Computed values

When the etch step (*N)(*O)2Si(NH2) + HF(g) + H2O(g) → (*O)2SiF(NH2) + *NH + H2O(g) (HF breaking the Si-N back bond, with H2O as the proton's relay) on a-Si2N2O with coverages of 1.7 nm⁻² for NH2, 3.4 nm⁻² for OH and 3.4 nm⁻² for NH (Si site with initial bond lengths Si-O 1.63, 1.64 Å and Si-N 1.71, 1.72 Å, breaking the 1.72 Å bond, 1.18 nm² cell) is calculated with r²SCAN+rVV10 (remark: one patch of a glass that a learned potential made; one site of one small amorphous model; the surface is metastable, as it has a lower form), the slab HOMO energy vs. vacuum before the reaction step is -5.58 eV and the lowest unoccupied orbital energy of the initial slab on the absolute vacuum scale is -1.14 eV.
When polar orthorhombic (Pca21) Hf0.5Zr0.5O2 with Ba on 6.25% of the cation sites and Nb on 12.5% of the cation sites (stress-free, one quasi-random Hf13Zr13Nb4Ba2O64 cell, single domain, axis 1 the long one and 3 along the polarization as counted from fluorite) is calculated with r²SCAN+rVV10 (remark: not checked against measurements), the stress-form piezoelectric constant (e33) is -1.48 C m⁻², the stress-form piezoelectric constant (e31) is -2.33 C m⁻², the stress-form piezoelectric constant (e32) is -2.28 C m⁻², the stress-form piezoelectric constant (e15) is -0.34 C m⁻² and the stress-form piezoelectric constant (e24) is 0.64 C m⁻².
We ran r2SCAN meta-GGA on Hf on Al's site next to Mg on Al's site in wurtzite AlN (P63mc) (in its lowest form at each charge) (remark: not checked against measurements) and found that its relaxation volume ΔV_rel of the -1 charge state, Fermi energy at the valence band edge is 14.1 Å^3, its Ω_rel for q = -1 with E_F at the conduction-band minimum is 7.3 Å^3, its change in formation energy per unit tensile biaxial strain in the (001) plane for charge state -1 with the Fermi level at the valence band maximum is -427 meV/%, its strain derivative of the defect formation energy for uniaxial stress along [100] (tensile strain positive), charge state -1, E_F at the VBM, minimum over defect orientations is -154 meV/% and its max ∂E_form/∂ε for [100] uniaxial stress, tension positive, maximum taken over orientations, charge state q = -1, ε_F = VBM is -148 meV/%.
When orthorhombic iridium monosilicide (#62) (structure type MnP, lattice parameters b < a < c, [001] tensile test under uniaxial stress conditions) is calculated with r2SCAN meta-GGA, the lateral strain ε_lat normal to the plane containing the load axis and [100] at 1% longitudinal tensile strain is -0.9 %, the lateral strain ε_lat normal to the plane containing the load axis and [100] at 2.5% longitudinal tensile strain is -2.1 %, the lateral strain ε_lat normal to the plane containing the load axis and [100] at 5% longitudinal tensile strain is -4.0 %, the lateral strain ε_lat normal to the plane containing the load axis and [100] at 7.5% longitudinal tensile strain is -5.4 %, the lateral strain ε_lat normal to the plane containing the load axis and [100] at 10% longitudinal tensile strain is -6.8 % and the lateral strain ε_lat normal to the plane containing the load axis and [100] at 12.5% longitudinal tensile strain is -7.9 %.
We ran PBEsol on HSE06 geometries on the (Y_Zr–Y_Zr) defect complex in baddeleyite (zirconium(IV) oxide) (charge -1, spin 1/2, about C1 symmetry, nucleus: O with 2 Zr at 2.02 to 2.05 Å and 1 Y at 2.28 Å, 2.81 Å from the atom with the most spin) (remark: this charge is never the stable one) and found that its isotropic ¹⁷O HFCC is -2.52 MHz, its A_dip(¹⁷O) (A∥ = A_iso + 2A_dip) is -8.59 MHz, its electric quadrupole interaction constant eQV_zz/h of O-17 is 1.31 MHz and its atomic spin population (Voronoi partitioning) is 0.055 electrons.
We ran HSE06 on r²SCAN+rVV10 geometries on Si-for-Hf substitution at the (010)-plane 180° ferroelectric domain wall in o-phase (Pca2_1) Hf0.5Zr0.5O2 (tetragonal pattern maintained, polar layers aligned, layer-by-layer cation ordering along c, -1% biaxial strain orthogonal to the polar axis, defect charge q = 0, located at (0, 0, 0) of the non-polar parent cell, one defect per 53 Å² of wall) (remark: not checked against measurements) and found that its magnitude of ΔE between the domains on either side of the wall is 0.000 eV.
When a C atom (in a molecule with no bond to the surface; bonded to N and 3 C) of intact adsorbed tBuNHNH2 on α-cristobalite SiO2(101) with 4.9 single silanols per nm² (coverage 0.61 per nm²) is calculated with r²SCAN on r²SCAN+rVV10 geometries, the Bader charge on C in the ground state is 0.38 e, the QTAIM charge of C in the presence of the core hole, including the hole's charge is -0.73 e and the adsorbate Bader electron gain in the core-hole state (overstates charge transfer) is 0.06.
We ran r²SCAN on r²SCAN+rVV10 geometries on the adsorbed product of the step AlHMe2 → AlMe2* + H* on pristine Ir(111) (θ = 0.98 nm⁻²) (remark: the product may have lower forms) and found that its post-adsorption work function φ is 4.88 eV.
We ran PBEsol on HSE06 geometries on a substitutional vanadium impurity at the Si site in 4H-carborundum (4H polytype, charge 0, spin 1/2, on the quasi-cubic site of Si, about Cs symmetry, nucleus: Si with 4 C at 1.87 to 1.90 Å, 3.13 Å from the atom with the most spin, mean of 4 alike) (remark: a mean over unlike nuclei or directions; not a gapped ground state in this method; the isotropic part lacks core polarization) and found that its isotropic HFCC of ²⁹Si is -26.8 MHz and its ²⁹Si anisotropic hyperfine parameter b (with A∥ = a + 2b) is -1.39 MHz.
When Mn_Ga in gallium(III) antimonide (q = -1, S = 5/2, without phonon–carrier scattering, n_def = 1×10²⁰ cm⁻³) is calculated with r²SCAN + T-matrix and Boltzmann transport (remark: this method missed its lab check on dopants that give free carriers; the defect's scattering is probably a little low; leaves out scattering by the defect's spin or reorientation), the k_L (T = 300 K, boundary scattering length 20 nm) is 3.88 W/(m K), the k_L (T = 300 K, boundary scattering length 100 nm) is 7.99 W/(m K) and the k_L (T = 300 K, boundary scattering length 1000 nm) is 14.9 W/(m K).
When Si–Ge bond oxidation by aqueous H2O2/HCl in the SiH(GeH3)2-GeH3 cluster model of SiGe (3 more explicit waters, c(etchant) = 1 mol/L, etchant preassembled, oxidation in one step) is calculated with ωB97M-V/SMD//B3LYP-D4 (remark: this method missed its lab check), the G_rel of the reactant complex (RC) at 25 °C, with the infinitely separated reactants set to zero is 25.5 kJ mol⁻¹, the free-energy barrier relative to infinitely separated reactants, Si-O forms, Ge-O forms, Si-Ge breaks, O-O breaks, 2 H transfers, 25 °C is 141.2 kJ mol⁻¹ and the ΔG_PC relative to isolated reactants (T = 25 °C) is -394.8 kJ mol⁻¹.
When Cl_i in hexagonal hafnium diboride (#191) (most stable configuration, Cl chemical potential from HCl (reactant) and H2 (product)) is calculated with PBEsol on rescaled r²SCAN geometries (remark: not checked against measurements), the solution energy E_sol excluding zero-point energy is 12.80 eV and the E_sol incl. r2SCAN ZPE is 12.85 eV.
When the (Li_i–Fe_Ga) defect complex in β-gallium sesquioxide (lowest-energy configuration for each charge state) is calculated with HSE06 hybrid DFT (remark: the pair may not be bound; not checked against measurements), the (2+/+) defect level above the top of the valence band is 0.32 eV, the linear pressure coefficient of ε(+2/+1) − E_VBM is 14 meV/GPa and the d[E_C − ε(+2/+1)]/dP is 32 meV/GPa.
We ran HSE06 hybrid DFT on oxygen vacancy (V_O) in the vicinity of the HfSiO4/Si(001) interface (1.2 Å into amorphous HfSiO4 from interface 2 = lower (001) Si face against HfSiO4, 1 Hf + 1 Si coordinated site) (remark: one site in one model; one charge is only metastable; not converged with the cell's size; a lower structure may be missing; this method missed its lab check) and found that its E_t − E_v (+2/0), Si is -0.15 eV, its E_CBM(Si) − ε(+2/0) is 1.27 eV, its (+2/0) charge transition level above the VBM of amorphous HfSiO4 is 3.16 eV and its trap depth below the conduction band of amorphous HfSiO4, +2/0 transition is 2.74 eV.
We ran r²SCAN+rVV10//rev-vdW-DF2 on scission of surface-bound CCHCHCC into surface-bound CHCHCC and a carbon adatom on the Al/Ru termination of RuAl(110) (remark: the same calculation in rev-vdW-DF2 missed its lab check; the slab's lower magnetic state isn't used) and found that its forward barrier E_a,fwd, referenced to the adsorbed reactant is 1.41 eV.
We ran binary-encounter-Bethe (BEB) theory on G0W0 levels//ωB97X-D3(BJ) on gaseous SnCl2(NH2)2 (name: diamidodichlorotin) (remark: this method missed its lab check) and found that its total electron ionization (EI) cross-section maximum is 15.8 Å².
We ran r²SCAN+rVV10 on the band of the Ru-O stretch of O bonded to C and Ru (2 modes per cell) at the reacting site before the step W(CO)5* → W(CO)4* + CO* (earlier: W(CO)6 dissociates at its bond to CO) on bare Ru(0001) surface (1.0 nm² per periodic cell) (remark: such values missed their lab check in r2SCAN+rVV10) and found that its ν̃_harm of the band's lowest-wavenumber component is 307 cm⁻¹ and its maximum harmonic wavenumber among the band's modes is 325 cm⁻¹.
When an N atom (bonded to 5 Ti at 2.04 to 2.11 Å; 2.2 Å from the defect's centre; 4.2 Å into the electrode from the electrode's other outer plane) at a Ti vacancy (4.2 Å into the electrode from the electrode's outer plane) in a stack of TiN(001)/m-HfO2(010)/TiN(001) (+3.7 O/nm²) is calculated with r2SCAN meta-GGA (remark: one small model of the interface), the Bader charge on N in the ground state is -1.71 e.
We ran HSE06 on r²SCAN geometries on an In atom (bonded to 6 O at 2.09 to 2.56 Å) in amorphous oxide with a metal composition of In:Ga:Zn = 10:1:1 (sample 7, generated by quenching, no defect introduced) (remark: such values missed their lab check, which had only other elements; a learned potential made the glass) and found that its C_Q(¹¹⁵In) is 189 MHz.
When Ga_Mo in hexagonal molybdenum monocarbide (#187) (chemical-potential range limited by precipitation of the pure elements or by vacancies forming spontaneously, without other compounds as competing phases) is calculated with r2SCAN meta-GGA (remark: not checked against measurements), the dissolution energy of Ga from bulk Ga (Mo-rich) is 4.26 eV and the dissolution energy of Ga from bulk Ga (C-rich) is 3.83 eV.
We ran rev-vdW-DF2 on an ordered monolayer of the carboxylic acid C7H6O2 (R-COOH → RCOO* + ½ H2, R = phenyl) on pristine Re(0001) (3.81 molecules per square nanometre, with 2 in the computational cell) (remark: this kind of calculation missed its lab check; a ring has leant over, and binds through its carbons) and found that its SAM thickness (uncoated surface's top atom to molecules' top atom, H atoms excluded) is 5.3 Å.
We ran PBEsol on r²SCAN geometries on Hf in solid solution in tetragonal Ru2Al3 (#139) (chemical-potential range limited by precipitation of the pure elements or by vacancies forming spontaneously, without other compounds as competing phases) (remark: the same calculation in r2SCAN missed its lab check; this route is in doubt) and found that its equilibrium activation energy Q for diffusion via Ru vacancies in the Ru-rich limit, measured from its lowest-energy site is 8.11 eV, its equilibrium activation energy Q for diffusion via Al vacancies in the Ru-rich limit, measured from its lowest-energy site is 3.38 eV, its equilibrium activation energy Q for diffusion via Ru vacancies in the Al-rich limit, measured from its lowest-energy site is 3.64 eV and its equilibrium activation energy Q for diffusion via Al vacancies in the Al-rich limit, measured from its lowest-energy site is 4.50 eV.
When gaseous MgH(OMe) (name: hydrido(methoxo)magnesium) is calculated with binary-encounter-Bethe (BEB) theory on Hartree-Fock orbitals with an ωB97M-V threshold (remark: not checked against measurements), the total ionisation cross section σ_ion for 10 eV electrons is 0.0793 Å², the total ionisation cross section σ_ion for 12 eV electrons is 0.720 Å², the total ionisation cross section σ_ion for 15 eV electrons is 1.85 Å², the total ionisation cross section σ_ion for 20 eV electrons is 3.70 Å², the total ionisation cross section σ_ion for 30 eV electrons is 6.11 Å² and the total ionisation cross section σ_ion for 50 eV electrons is 7.86 Å².
When a freestanding Hf0.5Zr0.5O2 membrane with (100) faces and 8 cation layers, derived from the tetragonal P42/nmc polymorph (3 peroxo-type O adatom(s) per 37 Å² surface cell on each side, layer-by-layer Hf/Zr ordering, indices of the 3.6 × 3.6 × 5.2 Å bulk cell) is calculated with r²SCAN+rVV10 (remark: not checked against measurements; it may have no barrier to the lower form; only metastable), the mean cation–O bond length for 3-coordinate O on the higher-vacuum-level side is 2.06 Å, the average Bader charge of 3-fold cation-coordinated oxygen at the higher-vacuum-level surface is -1.28 e, the mean bond length of peroxide O bound to 1 cation (at the face with the higher vacuum level) is 2.03 Å, the mean Bader charge of peroxide O bound to 1 cation (at the face with the higher vacuum level) is -0.54 e, the mean bond length of peroxide O bound to 2 cations (at the face with the higher vacuum level) is 2.17 Å and the mean Bader charge of peroxide O bound to 2 cations (at the face with the higher vacuum level) is -0.74 e.
We ran r2SCAN meta-GGA on a Ga atom (bonded to 5 O; 3.86 Å from the defect) at interstitial H (charge -1; as H on metal; nearest metals Zn at 1.6 Å, In at 2.4 Å, Ga at 2.9 Å, In at 3.0 Å and In at 3.0 Å) in amorphous oxide with a metal composition of In:Ga:Zn = 4:1:1 (remark: such values missed their lab check; a learned potential made the glass; usually not the lowest form at this charge) and found that its quadrupole interaction constant C_Q of the ⁷¹Ga nucleus is 16.2 MHz and its asymmetry parameter of the nuclear quadrupole interaction is 0.10.
When an O atom (bonded to 1 In and 3 Zn; 2.93 Å from the defect) at an O vacancy (charge +2; the missing O was bonded to 1 In and 3 Zn; nearest metals Zn at 2.0 Å, Zn at 2.1 Å, Zn at 2.5 Å, In at 2.8 Å and In at 2.9 Å) in amorphous In-Zn-O with In:Zn = 1:2 is calculated with HSE06 on r²SCAN geometries (remark: such values missed their lab check; a learned potential made the glass; includes a lasting rearrangement of the glass), the ¹⁷O quadrupole coupling constant (C_Q) is -2.55 MHz.
We ran HSE06 hybrid DFT on Au_i in zincblende boron monophosphide (#216) (remark: a lower state may be missing; this method missed its lab check) and found that its maximum stable charge state, q_max is 1 e and its lower end of the stable charge-state range is -1 e.
When a wurtzite Zn0.67Mg0.33O(0001) film sandwiched between C-terminated TiC(111) electrodes under short-circuit conditions (8 cation planes thick, ordered alloy with zigzag chains of the rarer cation, rock-salt TiC strained to fit the film, single domain, at the interface that the polarization points toward) is calculated with r²SCAN+rVV10 (remark: not checked against measurements; the electrode is strained by up to 6.1%; an electrode reconstructed; an interface reacted; the film reconstructed here), the areal density of Mg(film)–C(electrode) contacts is 7.3 per nm², the minimum Mg(film)–C(electrode) interatomic distance d_min is 2.23 Å, the average length of interfacial contacts between Mg atoms of the film and C atoms of the electrode is 2.32 Å, the areal density of Mg(film)–Ti(electrode) contacts is 11.0 per nm², the minimum Mg(film)–Ti(electrode) interatomic distance d_min is 3.01 Å and the average length of interfacial contacts between Mg atoms of the film and Ti atoms of the electrode is 3.08 Å.
We ran r2SCAN meta-GGA on an interstitial H defect in the near-interface region of model 2 of the SiO2/Si(001) stack (7.0 Å from interface 2 into the Si, q = +1: bonded to 2 Si, q = -1: bonded to 1 Si) (remark: one site in one model; its depth differs with its charge; the same calculation in HSE06 missed its lab check) and found that its effective U for charge state 0 is -0.01 eV.
We ran r²SCAN on r²SCAN+rVV10 geometries on a surface O atom (bonded to Ti, and to Ta of the adsorbate; accepting an H bond from O; 0.3 Å above the adsorbate-free surface's top heavy atom) beside reacted Ta(NMe2)5 (turned into C10H31N5Ta (with H from the slab, on O)) on anatase TiO2(001) hydroxylated to 4.7 terminal OH groups/nm² (θ = 0.78 nm⁻²) (remark: the real surface's full reconstruction is left out; other products may be lower) and found that its Bader charge on O in the ground state is -1.16 e and its QTAIM charge of O in the presence of the core hole, including the hole's charge is -0.74 e.
When a Sb monomer on Mo(100) is calculated with RPBE (remark: the same calculation in r2SCAN+rVV10 missed its lab check on barriers), the hopping barrier along the easiest diffusion direction is 1.080 eV.
We ran RPBE on rescaled r²SCAN geometries on B_i in hexagonal dipalladium silicide (#189) (secondary low-lying site, B bonded to 6 Pd and 2 Si, Si sublattice distorted off its ideal sites, 1.06 Å from the nearest unrelaxed Si site) (remark: not checked against measurements) and found that its relative energy E_rel with respect to the site most favoured by r2SCAN (B with 2 Si and 3 Pd neighbours, no zero-point correction) is 0.10 eV.